DFT results

When the reaction Rh(acac)(cod)* → Rh(acac)* + cod* on Rh(211) precovered with 7.9 O per nm² (1.78 nm² cell, acac: acetylacetonate, cod: 1,5-cyclooctadiene) is calculated with r2SCAN+rVV10//rev-vdW-DF2 (remark: the same calculation in rev-vdW-DF2 missed its lab check on clean surfaces' barriers; the surface itself rearranges; DFT didn't follow the whole path; the slab's lower magnetic state isn't used), the barrier height from the adsorbed reactant to the transition state is 1.45 eV.
When Ta(CH3OH)(CH3O)4N* dissociation into Ta(CH3O)4N* + CH3OH* on the nitrogen-terminated (10-11) surface of ε-TaN is calculated with optB88-vdW//rev-vdW-DF2 (remark: the same calculation in rev-vdW-DF2 missed its lab check; the barrier may be far too high, as the path may not begin at the reactant's lowest pose), the barrier height from the adsorbed reactant to the transition state is 0.36 eV.
We ran rev-vdW-DF2 on the elementary step (CH3)3CNH2* → CH3C(CH2)(CH3)NH2* + H* on PF3-covered Ru(0001) with 2.9 preadsorbed PF3 per nm² (lateral cell area: 1.02 nm²) (remark: this method missed its lab check on clean surfaces' barriers) and found that its barrier height from the adsorbed reactant to the transition state is 0.72 eV and its ETS(covered) − ETS(clean), both relative to the gas phase is -0.10 eV.
When the reaction Co(iPr-dad)2* → Co(CH3CH(CH3)NCHCNCH(CH3)CH3)(iPr-dad)* + H* on Si-terminated CoSi2(111) precovered with 5.4 Cl per nm² (1.49 nm² cell, iPr-dad: 1,4-diisopropyl-1,4-diazabutadiene) is calculated with rev-vdW-DF2 (remark: this method missed its lab check on clean surfaces' barriers; the barrier may be too high, as the path starts above the reactants' lowest state), the barrier height from the adsorbed reactant to the transition state is 1.02 eV and the ETS(covered) − ETS(clean), both relative to the gas phase is -0.35 eV.
We ran optB88-vdW//rev-vdW-DF2 on Al(CH3)F* → Al(CH3)* + F* on the Al-terminated Ni2Al3(10-11) surface (remark: the same calculation in rev-vdW-DF2 missed its lab check) and found that its barrier height from the adsorbed reactant to the transition state is 0.34 eV.
When the reaction MoH2(EtCp)2* → MoH2(cyclo[C(CHCH3)CHCHCHCH])(EtCp)* + H* on Mo(110) precovered with 9.1 H per nm² (lateral cell area: 1.75 nm²) is calculated with optB88-vdW//rev-vdW-DF2 (remark: the same calculation in rev-vdW-DF2 missed its lab check on clean surfaces' barriers; an adsorbate's ring lies on the surface, and has nearly left its metal), the barrier height from the adsorbed reactant to the transition state is 0.71 eV.
We ran r2SCAN+rVV10//rev-vdW-DF2 on the Zr(C2H5)F3* → ZrF3* + C2H5* step on Al-terminated D0₂₃ ZrAl3(110) (remark: the same calculation in rev-vdW-DF2 missed its lab check) and found that its barrier height from the adsorbed reactant to the transition state is 1.01 eV.
We ran rev-vdW-DF2 on ligand elimination from Al(N(CH3)2)3* to Al(N(CH3)2)2* + N(CH3)2* on the CO-covered (8.5 per nm²) Al/Ni-terminated (110) face of NiAl (lateral cell area: 1.64 nm²) (remark: this method missed its lab check on clean surfaces' barriers; the surface itself rearranges) and found that its barrier height from the adsorbed reactant to the transition state is 0.89 eV.
We ran rev-vdW-DF2 on the decomposition of CH3CH(CH3)NH* into CH3CH(CH3)N* and H* over Ni/Si-terminated NiSi(010) (lattice constants ordered b < a < c) (remark: this method missed its lab check) and found that its barrier height from the adsorbed reactant to the transition state is 1.05 eV.
We ran rev-vdW-DF2 on splitting of chemisorbed Ir(C2H4) into a iridium adatom and adsorbed C2H4 on Ir(100) (remark: this method missed its lab check; an earlier saddle may be higher) and found that its barrier height from the adsorbed reactant to the transition state is 0.69 eV.
We ran RPBE//rev-vdW-DF2 on the elementary step CH2C* → CHC* + H* on the Al/Cu-terminated η2-CuAl(001) surface, with cell axes ordered b < c < a and found that its barrier height from the adsorbed reactant to the transition state is 1.21 eV.
We ran rev-vdW-DF2 on H2* dissociation to 2 H* on tetragonal-phase WSi2(112) (Si-terminated, 9.6 Cl/nm² precoverage) (lateral cell area: 1.24 nm²) (remark: this method missed its lab check on clean surfaces' barriers; a stray imaginary mode, so a lower structure may lie near; the surface itself rearranges; the layer rearranges into a lower form than its reference; the barrier may be far too high, as the path may not begin at the reactant's lowest pose; the saddle has no imaginary mode on a rigid slab; counts from the reactant's rearranged layer; the search may have missed a lower arrangement of the layer; may include a further rebuilding of the surface; DFT didn't follow the whole path) and found that its barrier height from the adsorbed reactant to the transition state is 0.64 eV.
We ran optB88-vdW//rev-vdW-DF2 on the reaction H2* → 2 H* on H-precovered (17.9 nm⁻²), Co/Si-terminated CoSi(100) (lateral cell area: 1.17 nm²) (remark: the same calculation in rev-vdW-DF2 missed its lab check on clean surfaces' barriers; getting through the layer probably has a higher barrier) and found that its barrier height from the adsorbed reactant to the transition state is 0.24 eV, its Ea of the reverse step, with the products adsorbed apart as the reference is 0.11 eV and its TS energy vs. gas-phase reactant is 0.16 eV.
When hydrogen loss from adsorbed CH2OH (CH2OH* → CHOH* + H*) on the Mo/Si-terminated (110) slab of tetragonal MoSi2 is calculated with r2SCAN+rVV10//rev-vdW-DF2 (remark: the same calculation in rev-vdW-DF2 missed its lab check), the barrier height from the adsorbed reactant to the transition state is 0.80 eV.
We ran r2SCAN+rVV10//rev-vdW-DF2 on the reaction Mo(N(CH3)2)3(NH3)* → Mo(HN(CH3)2)(N(CH3)2)2(NH2)* on Mo/N-terminated β-Mo2N(001) (remark: the same calculation in rev-vdW-DF2 missed its lab check; only an estimate, as no saddle converged; further bonds break past the saddle) and found that its barrier height from the adsorbed reactant to the transition state is 1.08 eV.
When the dissociation of adsorbed SiH3Cl into adsorbed SiH2Cl and H on the I-covered, Si-terminated Mo3Si(110) surface (5.9 I nm⁻²) (lateral cell area: 1.35 nm²) is calculated with rev-vdW-DF2 (remark: this method missed its lab check on clean surfaces' barriers; the layer rearranges into a higher form than its reference, and a lower one may exist; getting through the layer probably has a higher barrier), the barrier height from the adsorbed reactant to the transition state is 0.71 eV, the Ea of the reverse step, with the products adsorbed apart as the reference is 0.16 eV and the TS energy vs. gas-phase reactant is 0.49 eV.